Calculated properties

orthorhombic Rb₂PdO₂ (010) (Cmc2₁), 11.2 Å thick layer | DFT-r2SCAN | VBM depth below vacuum 1.90 eV
trigonal Na₃ScBr₆ (0001) (P-31c), 6.5 Å thick layer | DFT-r2SCAN | VBM depth below vacuum 6.74 eV
tetragonal SrGaAlSe₄ (101) (P4/nbm), 4.8 Å thick layer | BEEF-vdW | VBM depth below vacuum 5.83 eV
W3Mo2S7Se3 (Cm), sheet, 1 layer | r²SCAN+D3(BJ) (remark: doubtful) | VBM depth below vacuum 5.59 eV
Mg2HgS3 (Fdd2), (010) surface, 12.1 Å film | DFT-r2SCAN | VBM depth below vacuum 6.52 eV
LaSO (Cmce), (110) surface, 10.7 Å film | HSE06@PBE | VBM depth below vacuum 4.23 eV
tetragonal Sr₂GaNbO₆ (100) (I4/m), 11.1 Å thick layer | DFT-HSE06 | VBM depth below vacuum 6.87 eV
tetragonal Mg₃BN₃ (110) (P4/mmm), 8.7 Å thick layer | SCAN+rVV10 | VBM depth below vacuum 4.00 eV
rhombohedral Sr₂ScBiO₆ (11-20) (R-3), 8.7 Å thick layer | vdW-DF | VBM depth below vacuum 5.80 eV
monoclinic BaTeSe₂ (001) (C2/c), 14.4 Å thick layer | MGGAC | VBM depth below vacuum 5.44 eV
hexagonal In₂AlAs₃ (10-10) (P6₃mc), 7.3 Å thick layer | HLE17 | VBM depth below vacuum 6.15 eV
monoclinic Ga₃Al₂Sb₅ (100) (C2), 19.4 Å thick layer | SOGGA | VBM depth below vacuum 4.78 eV
trigonal Ag₂TeI₆ (P-31m), sheet, number of layers: 2 | r²SCAN+D3(BJ) | VBM depth below vacuum 5.98 eV
ScCuSnS3 (Cmc21), (110) surface, 3.6 Å film | DFT-HSE06 | VBM depth below vacuum 5.59 eV
sigma-Ni₂P₂O₇ (010), 9.8 Å thick layer | BEEF-vdW (remark: not the ground state) | VBM depth below vacuum 7.00 eV
InAl3PAs3 (R3m), (11-20) surface, 6.1 Å film | DFT-HSE06 | VBM depth below vacuum 5.81 eV
aragonite CaCO₃ (001), 7.9 Å thick layer | DFT-r2SCAN | VBM depth below vacuum 5.27 eV
monoclinic CoI₂O₆ (100) (P2₁), 10.8 Å thick layer | DFT-r2SCAN | VBM depth below vacuum 5.35 eV
monoclinic In₂S₂Se (001) (C2/c), 8.9 Å thick layer | DFT (LDA) | VBM depth below vacuum 6.40 eV
CsFeGaF6 (P312), (11-20) surface, 8.1 Å film | r²SCAN+rVV10 | VBM depth below vacuum 4.27 eV
rhombohedral Cd₂Hg₂STe₃ (11-20) (R3m), 11.2 Å thick layer | DFT-HSE06 | VBM depth below vacuum 5.66 eV
wurtzite InN (P63mc), (10-10) surface, 12.3 Å film | SCAN | VBM depth below vacuum 5.27 eV
NaIrS2 (P-3m1), (10-10) surface, 12.6 Å film | SCAN | VBM depth below vacuum 4.77 eV
KRhSe2 (P-3m1), (10-10) surface, 9.9 Å film | WC | VBM depth below vacuum 3.83 eV